First-principles data

At the HSE06@PBE level, the (11-20) surface of Ca2NI (R-3m) (3.8 Å film) shows an IP of 4.04 eV.